First-principles data

LAK run on NaSbSeS (P2/m, monoclinic) (remark: doubtful: it includes the strain energy of another functional's geometry) finished: formation energy = -0.7 eV/atom
r2SCAN run on Hf4PdCu (P4/mmm) finished: formation energy = -0.3 eV/atom
r2SCAN+rVV10 run on SnIrMnTi (F-43m, cubic) (remark: doubtful: it includes the strain energy of another functional's geometry) finished: formation energy = -0.4 eV/atom
HSE06 run on Pb4Sr4SiGe3 (Pm, monoclinic) (remark: doubtful: it includes the strain energy of another functional's geometry) finished: formation energy = -0.3 eV/atom
HSE06 run on Sr4P2ClBr (P2/m, monoclinic) finished: formation energy = -1.8 eV/atom
rev-vdW-DF2 run on PdSeO3 (P2_1/m, monoclinic) finished: formation energy = -0.7 eV/atom
PBEsol run on Al2SiTe (I-42d) finished: formation energy = -0.1 eV/atom
PET-OMAD-S (machine-learned potential) run on cubic BiAuCa finished: formation energy = -0.7 eV/atom